Computed values

Zn2SeTe in P3m1, trigonal, +1.5% (11-20) biaxial strain, out-of-plane dimension fixed by PET-OMat-S (machine-learned potential) → elastic strain energy 3.921 meV per atom, mean in-plane stress σ∥ (positive = tensile) 1.534 GPa
PbTlI3 in Cmcm, orthorhombic, under +4.5% shear between [001] and [100] by DFT (PBEsol) → calculated minimum direct band gap 2.072 eV; vs experiment: unstrained PbTlI3 (Cmcm): band gap 2.3 eV
Ga3AsSb2 in Imm2, orthorhombic by DFT (PBE) → volume per atom 27.9 A^3/atom
WHfTaC3 in I4mm, tetragonal, with the lattice vectors of TaNbWC3 by DFT (PBE) → D(E) averaged from about 0.2 eV below to about 0.2 eV above EF 0.333 states/eV per atom, direction-averaged ωp 6.083 eV, in-plane Drude plasma frequency 6.798 eV, Drude plasma energy ħω_p along the c axis 4.310 eV, product of resistivity and electron mean free path, averaged over directions 9.591 10⁻¹⁶ Ω m², in-plane ρλ product 7.870 10⁻¹⁶ Ω m²
Ta2LiNaO4 in P-3m1, trigonal, +1.6% (0001) biaxial strain by DFT (PBE) → elastic strain energy 8.024 meV per atom, mean in-plane stress σ∥ (positive = tensile) 7.638 GPa
HfCoF6 in Cmme, orthorhombic by PBE+U → magnetic moment per atom 0.00 μB/atom
NbFeSe4 in P2/m, monoclinic by rev-vdW-DF2 → enthalpy of formation -0.53 eV per atom
Re2Se3S, 2D slab by MS2 (remark: doubtful: it includes the strain energy of another functional's geometry) → enthalpy of formation -0.23 eV per atom
TiZrSiGe in Pm, monoclinic, -1.5% (001) biaxial strain by DFT (PBEsol) → D(E) averaged from about 0.2 eV below to about 0.2 eV above EF 0.283 states/eV per atom, elastic strain energy 6.590 meV per atom, mean in-plane stress σ∥ (positive = tensile) -3.978 GPa
Cu2InAlO4 in R-3m by DFT (PBEsol) → electron band mass 0.53 m_0
HFeSe2 in Pnnm, orthorhombic, +1% (001) biaxial strain by DFT (PBE) → highest spin magnetic moment among all atomic sites 0.867 Bohr magnetons, elastic strain energy 1.737 meV per atom, mean in-plane stress σ∥ (positive = tensile) 1.704 GPa
GaBN2 in Pmm2, orthorhombic, under 4.5 GPa by DFT (LDA) → volume per atom 10.0 A^3/atom
CdZn3S2Se2 in P3m1 by DFT (PBE) → lowest ω_opt(Γ) (< 0 if imaginary) 34.12 cm^-1
FeCo in Cmmm, orthorhombic by AM05 (remark: doubtful: it includes the strain energy of another functional's geometry) → enthalpy of formation 0.02 eV per atom
ScRbO2 in P63/mmc, hexagonal, -1.5% (0001) biaxial strain by DFT (PBE) → hole effective mass mh* harmonically averaged over directions 1.256 m_0, elastic strain energy 5.860 meV per atom, mean in-plane stress σ∥ (positive = tensile) -4.039 GPa
Mn2CrVO6 in P21/m by PBE+U → magnetic moment per atom 0.70 μB/atom